crystal	symmetry	system	theory	result
ordered In0.5Ga0.5Se	-	2D sheet, ε_biax = +0.75% in plane	DFT (PBEsol)	calculated bandgap energy 1.24 eV
IrSi2	Fm-3m	-1.2% uniaxial strain along [001]	optB88-vdW	mean density of states in a window of roughly ±0.2 eV centred on EF 0.371 states/eV per atom; Fermi velocity averaged over the Fermi surface 7.386 10⁵ m/s; strain energy per atom 0.152 meV per atom; longitudinal stress in uniaxial tension (+) or compression (−) -0.325 GPa
TiMoSe2Te2	P-6m2, no. 187	at the lattice parameters of WMoSe2Te2	DFT (PBEsol)	mean density of states in a window of roughly ±0.2 eV centred on EF 0.549 states/eV per atom
Fe2Co3Ni3	Pmmm, no. 47	+4.5% equibiaxial strain in (001)	DFT (PBE)	calculated bandgap energy 0.00 eV
ordered Nb0.75Ta0.25Co3	P4/mmm, no. 123	-	revPBE	mean density of states in a window of roughly ±0.4 eV centred on EF 1.063 states/eV per atom
Ni2Al3Ge	Fd-3m	-	DFT (PBE)	calculated band gap on the k-point mesh, which may exceed the true gap (0 if below 0.1 eV) 0.00 eV
Mg2AlNbO6	R3, no. 146	R3 ordering, 77% unlike pairs	DFT (PBE)	cell volume per atom 10.4 Å³/atom
In4ScAlN6	P3m1, no. 156	-	DFT (PBEsol)	calculated minimum direct band gap 0.696 eV